Q: What does RPBE on r²SCAN geometries give for interstitial Li in Zr [P63/mmc] (remark: not checked against measurements)?
A: The solution energy of Li relative to bulk Li is 2.39 eV.

Q: What does ωB97M-V//r²SCAN+rVV10 with a CCSD(T) cluster correction give for the reaction Ge-H* + AlMe3 → Ge-AlMe2* + CH4 (ligand exchange on a hydrogen-ended surface) on Ge(111), with one H on each top Ge atom (1.25 nm² cell) (remark: not checked against measurements)?
A: The activation barrier from the adsorbed state is 1.07 eV, the transition-state energy relative to the separated reactants is 0.61 eV, the activation energy of the reverse reaction starting from the adsorbed products is 1.75 eV and the overall kinetic barrier for reaction and desorption (largest cumulative climb between any state and a later one) is 1.07 eV.

Task: estimate the PBEsol on rescaled r²SCAN geometries result for the Co_Cu–Co_Cu defect pair in Cu [Fm3̄m] (108 sites, pair separation 4.38 Å, site-to-site distance 4.37 Å, 2 host atoms adjacent to both, ferromagnetic (parallel) spins) (remark: the same calculation in r2SCAN missed its lab check on indium's pairs in Cu and Ag).
Answer: Eb (positive if bound) -0.015 eV

Task: estimate the HSE06 on r²SCAN geometries result for an O atom (bonded to 1 Ga and 2 Zn; to 1 In, 1 Ga and 2 Zn without the defect; 3.14 Å from the defect) at interstitial H (charge -1; as a hydroxyl; nearest metals Ga at 2.3 Å, Zn at 2.5 Å, In at 2.6 Å, Ga at 3.1 Å and In at 3.1 Å) in non-crystalline In–Ga–Zn oxide with [In]:[Ga]:[Zn] = 2:3:1 (remark: such values missed their lab check; a learned potential made the glass; metals trap two of the electrons, and in HSE06 such forms are almost never as stable as charge +1; includes a lasting rearrangement of the glass; the sign means little, as η is near 1).
Answer: NQCC C_Q for ¹⁷O 4.02 MHz

Q: What does GGA-PBEsol give for GB diffusion of Ag in the Σ5 (310)[001] symmetric tilt GB of fcc Rh (remark: the same calculation in r2SCAN missed its lab check)?
A: The Ag_Rh–V_Rh pair migration barrier along [001] is 1.46 eV and the Ag_Rh–V_Rh pair migration barrier along [13̄0] is 1.51 eV.

Q: What does r²SCAN+rVV10 give for the reaction NH3(g) + H* → NH2* + H2(g) (exchange with a surface group; the two bonds swap partners) at a surface Si atom on 4H-SiC(112̄0) with an adlayer of H (in-plane supercell area of 1.07 nm²) (remark: its k-points omit Γ, so the gap may be too wide)?
A: The energy of the slab's highest occupied state with respect to vacuum prior to reaction is -5.60 eV, the slab ε_LUMO referenced to the vacuum level (before reaction) is -1.64 eV and the vacuum-aligned highest occupied eigenvalue of the slab in the final state without any gas-phase product is -5.33 eV.

Q: What does r²SCAN on HSE06 geometries give for Mn on Ga's site in β-Ga2O3 [C2/m] (charge -1, spin 5/2, on the Ga site with 6 O at a mean 2.00 Å, about Cs symmetry, nucleus: Ga with 4 O at 1.80 to 1.87 Å, 3.37 Å from the atom with the most spin, mean of 2 alike)?
A: The ⁶⁹Ga quadrupolar coupling constant CQ is 20.3 MHz and the spin density integrated over the atom's Voronoi cell is 0.007 electrons.

Task: estimate the LAK on r²SCAN geometries result for InSb (F-43m) with Sn on 3.12% of the Sb sites (4.5×10²⁰ cm⁻³) (periodic array of neutral dopants, at the undoped r2SCAN+rVV10 lattice, no spin-orbit coupling) (remark: not checked against measurements).
Answer: penetration of the Fermi level into the valence band 0.188 eV and Fermi level position below the conduction band minimum 0.501 eV

Q: What does r²SCAN ΔSCF on r²SCAN+rVV10 geometries give for a C atom (in C2H6N; bonded to 3 H and N; one of 2 alike) of the adsorbed product of the step Hf(NMe2)4 → Hf(NMe2)3* + NMe2* on bare Ta(110) surface (coverage 0.81 × 10¹⁴ cm⁻²) (remark: not checked against measurements; the product may have lower forms)?
A: The core-level C 1s binding-energy shift (relative to C bonded to 3 H and N in gaseous Hf(NMe2)4, a mean over 8 such atoms, after adding the adsorbate-free surface's work function) is -0.55 eV, the initial-state part of the C 1s shift (relative to C bonded to 3 H and N in gaseous Hf(NMe2)4, a mean over 8 such atoms, after adding the adsorbate-free surface's work function) is 1.93 eV and the final-state (screening) part of the C 1s shift (relative to C bonded to 3 H and N in gaseous Hf(NMe2)4, a mean over 8 such atoms, after adding the adsorbate-free surface's work function) is -2.48 eV.

Task: estimate the r²SCAN result for an O atom (bonded to 2 In and 2 Zn; 3.32 Å from the defect) at an O vacancy (charge 0; the missing O was bonded to 1 In and 2 Ga; nearest metals Ga at 1.5 Å, Ga at 1.8 Å, In at 2.9 Å, In at 2.9 Å and Zn at 3.2 Å) in non-crystalline In–Ga–Zn oxide with [In]:[Ga]:[Zn] = 1:2:1 (remark: not checked against measurements; a learned potential made the glass; with the core hole its sign may differ).
Answer: O 1s binding energy shift in the initial-state approximation, relative to the O mean in the pristine film -0.36 eV and initial-state O 1s core-level binding energy shift relative to the same atom in the defect-free structure 0.05 eV

Q: What does rev-vdW-DF2 give for the reaction AlH3(N(CH3)3)* → AlH2(N(CH3)3)* + H* on Al-terminated RuAl(100) precovered with 2.5 Me-amd per nm² (1.61 nm² cell, Me-amd: N,N'-dimethylacetamidinate) (remark: this method missed its lab check on clean surfaces' barriers; any barrier to entering the layer is left out)?
A: The apparent activation energy relative to the gas-phase reactant is -0.80 eV.

Task: estimate the HSE06-D3//r²SCAN+rVV10 result for SiMe2(NMe2)2 adsorbed on amorphous Al2O3 with 7.2 F per nm² (molecular adsorbate, areal density 0.90 nm⁻²) (remark: not checked against measurements; one small patch, and a learned potential made the glass; the surface is metastable, as it has a lower form).
Answer: binding energy to the surface (negative if bound) -1.97 eV

Q: What does GGA-PBEsol give for polar orthorhombic (Pca21) Hf₀.₅Zr₀.₅O₂ (epitaxially strained to the (101) plane of the polar phase at -3% biaxial strain, in its own lowest-energy orientation, single Hf₁₆Zr₁₆O₆₄ SQS) (remark: not checked against measurements)?
A: The minimum pseudocubic lattice parameter is 4.883 Å, the intermediate pseudocubic lattice parameter is 5.048 Å and the longest pseudocubic lattice parameter is 5.244 Å.

Task: estimate the transition-state theory on r²SCAN+rVV10 result for a single Ti adatom at an A step (with a square microfacet) of Os(0001) (remark: this method missed its lab check on barriers).
Answer: terrace site-to-site jump frequency per path at 25 °C 460000 s⁻¹, terrace site-to-site jump frequency per path at 100 °C 1.1e+07 s⁻¹, terrace site-to-site jump frequency per path at 250 °C 4.3e+08 s⁻¹ and terrace site-to-site jump frequency per path at 400 °C 3.3e+09 s⁻¹

Task: estimate the LAK on r²SCAN geometries result for an In atom (bonded to 5 O at 2.03 to 2.26 Å) in amorphous indium-zinc oxide (5:1 In:Zn) (quenched, defect-free, sample ID 6) (remark: such values missed their lab check, which had only other elements; a learned potential made the glass).
Answer: ¹¹⁵In NMR quadrupolar coupling parameter C_Q 150 MHz

Q: What does HSE give for interstitial O in a non-crystalline In-Ga-Zn mixed oxide (In:Ga:Zn = 4:1:1 by moles of metal) (EF at the CBM, referenced to ½O₂) (remark: a learned potential made the glass; not checked against measurements, and a related check on crystals missed)?
A: The SD of E_form over sites (charge state 0) is 0.24 eV and the SD of E_form over sites (charge state -2) is 0.32 eV.

Task: estimate the rev-vdW-DF2 result for the reaction OCHCH2CO* → OCCH2CO* + H* on Ir(100).
Answer: transition-state C–H bond length for the bond being broken 1.34 Å, magnitude of the TS imaginary frequency with the slab atoms held fixed 565 1/cm, total net Bader charge of the adsorbed species in the TS geometry -0.54 e and ZPE correction to the forward barrier -0.13 eV

Task: estimate the r²SCAN+rVV10 with HSE06 band edges result for the C interstitial in BiSbTe₃ [P2/m] (alloy with ordered site occupancies, growth conditions best suited to forming the defect, μ_C − μ_C(elemental) = 0 eV) (remark: an unsure finite-size correction; a lower state may be missing; not checked against measurements).
Answer: formation energy in the +4 charge state with the Fermi level at the valence band maximum 3.96 eV, formation energy in the +3 charge state with the Fermi level at the valence band maximum 3.95 eV, formation energy in the +1 charge state with the Fermi level at the valence band maximum 4.38 eV, formation energy in the -2 charge state with the Fermi level at the valence band maximum 4.35 eV and formation energy with the Fermi level at midgap 3.75 eV

Task: estimate the HSE result for Cr substituting for Al in AlN (charge 0, spin 3/2, about Cs symmetry, nucleus: Al with 4 N at 1.88 to 1.89 Å, 3.05 Å from the atom with the most spin) (remark: the isotropic part lacks core polarization).
Answer: aluminum-27 A-tensor principal value closest to zero 4.26 MHz, intermediate-magnitude principal component of A(²⁷Al) 4.33 MHz and largest-magnitude principal component of A(²⁷Al) 6.71 MHz

Task: estimate the GGA-PBEsol result for the band of the rock of CH3 bonded to C (mixed with the antisymmetric Hf-O stretch of O bonded to C and Hf; the 4th highest in wavenumber of 5 such; one mode per cell) at the reacting site after the step O-H* + Hf(OiPr)4 → O-Hf(OiPr)3* + iPrOH on SiO₂(101) (α-cristobalite, 4.9 single silanols/nm²) (in-plane cell area of 1.6 nm²) (remark: not checked against measurements; another conformer than in r2SCAN+rVV10; the product may have lower forms).
Answer: IR intensity per cell from the dynamic dipole normal to the surface 8.1 km/mol

Q: What does rev-vdW-DF2 give for the CH(SiI)CHCHCHCH ring adsorbed on Co/Si-terminated CoSi₂(110)?
A: The maximum C-C bond length within the adsorbate is 1.55 Å.

Task: estimate the HSE result for interstitial Ru in C [Fd-3m] (in the lowest form on its migration path) (remark: a rival form or path lies close; the same calculation in r2SCAN missed its lab check).
Answer: relaxation volume ΔV_rel of the 0 charge state 21.7 Å^3

Q: What does r²SCAN give for As on N's site next to Zn on Ga's site in wurtzite GaN [P63mc] (charge +1, atom: Ga with 3 N at 1.91 to 1.94 Å and 1 As at 2.30 Å, 2.3 Å from the defect) (remark: the ground state's spin is unsure)?
A: The ground-state partial charge on gallium from Bader analysis is 1.42 e and the Bader charge difference Δq of Ga (defective minus pristine crystal) is -0.19 e.

Task: estimate the RPBE//rev-vdW-DF2 result for RuO4 adsorbed on Ru(10-15) precovered with 5.9 Si per nm² (1.35 nm² cell) (remark: the same calculation in rev-vdW-DF2 missed its lab check on clean surfaces).
Answer: ΔE_ads (negative for stable adsorption) -4.72 eV

Q: What does r²SCAN+rVV10 give for a freestanding (100)-oriented tetragonal Hf₀.₅Zr₀.₅O₂ (P42/nmc) thin film with a thickness of 8 cation layers (Miller indices referred to a 3.6 × 3.6 × 5.2 Å cell, alternating Hf and Zr planes, 1 O adsorbed as peroxide per 37 Å² cell on each surface) (remark: not checked against measurements; it may have no barrier to the lower form; only metastable)?
A: The interplanar spacing of cation planes 7 and 8, indexed from the surface with the higher vacuum energy level is 1.443 Å.

Task: estimate the harmonic transition-state theory on r²SCAN+rVV10//rev-vdW-DF2 result for the dissociation of adsorbed CCCHCCC into adsorbed CCHCC and C2 on mixed Al/Ir-terminated IrAl(110) precovered with 15.6 aluminum atoms per nm² (in-plane cell area 1.02 nm²) (remark: the same calculation in rev-vdW-DF2 missed its lab check on clean surfaces' barriers; the surface itself rearranges; an adsorbed state may be short-lived; the barrier may be too high, as the path starts above the reactants' lowest state).
Answer: log10 k_fwd (s⁻¹) at 200 °C -3.6, log10 k_fwd (s⁻¹) at 300 °C -0.6, log10 k_fwd (s⁻¹) at 400 °C 1.5 and log10 of the site-normalized backward rate constant in s⁻¹ at unit coverages, 300 °C -1.5

Q: What does detailed balance with unit sticking on r²SCAN+rVV10//rev-vdW-DF2 give for Al(iPr-amd)(C2H5)2 adsorbed on Al/Cu-terminated θ-CuAl2(101) (iPr-amd: N,N'-diisopropylacetamidinate) (remark: the same calculation in rev-vdW-DF2 missed its lab check on binding energies)?
A: The log10(k_des/s⁻¹) at 200 °C is 8.7, the log10(k_des/s⁻¹) at 300 °C is 10.8 and the log10(k_des/s⁻¹) at 400 °C is 12.2.

Q: What does r²SCAN+rVV10 give for wurtzite Al0.75Sc0.25N with Hf on 6.25% of the cation sites and compensating vacancies on 2.08% of the cation sites ((0001) film at +1% biaxial strain, one quasi-random Al32Sc12Hf3N48 cell, lowest unconstrained path found for polarization reversal in 48 formula units) (remark: not checked against measurements)?
A: The ferroelectric switching barrier is 42.1 meV per formula unit.

Q: What does rev-vdW-DF2 give for a bilayer of GaSe-type Ga2SSe (Se-Ga-Ga-S from the bottom) on PtSe2 midway between AbC AbbA and AbC BccB stacking (sites lettered from the bottom, anions in capitals, strained to a common lattice) (remark: not checked against measurements)?
A: The electrostatic potential of the top vacuum region relative to the bottom one is -103.6 mV.

Q: What does r²SCAN with HSE06 band edges give for As substituting for O in Dy₂O₃ [Ia3̄] (remark: a charge may not be stable; an unsure finite-size correction; the carriers may be the host's own; the host's gap may be too narrow; this method missed its lab check; 4f levels left out)?
A: The (5+/7+) level relative to the valence band maximum is 0.10 eV and the (5+/7+) level's depth below the conduction band minimum is 5.35 eV.

Q: What does G0W0@ωB97X-D3(BJ)//ωB97X-D3(BJ) give for gaseous IrO2Br2 (name: dibromodioxoiridium) (remark: not checked against measurements)?
A: The binding energy of occupied level 19, counted from the highest, with levels of like energy grouped is 16.4 eV, the binding energy of occupied level 20, counted from the highest, with levels of like energy grouped is 16.6 eV, the binding energy of occupied level 21, counted from the highest, with levels of like energy grouped is 24.9 eV, the binding energy of occupied level 22, counted from the highest, with levels of like energy grouped is 29.3 eV, the binding energy of occupied level 23, counted from the highest, with levels of like energy grouped is 30.0 eV and the binding energy of occupied level 24, counted from the highest, with levels of like energy grouped is 30.7 eV.

Q: What does PBEsol on r²SCAN+rVV10 geometries give for a freestanding polar orthorhombic (Pmn2_1) HfO₂ (011) slab with 5 cation layers (indexed on a 3.4 × 5.1 × 3.8 Å cell, at -3% biaxial strain, bare, faces named by its polarization as cut) (remark: not checked against measurements)?
A: The energy of the equally strained parent crystal relative to the unstrained bulk monoclinic (P21/c) phase is 192.5 meV per cation.